DFT results

When Al$_{2}$YbYO$_{6}$ (P$\bar{3}$m1) is calculated with PBE0 (remark: 4f levels left out), the theoretical band gap is 6.15 eV.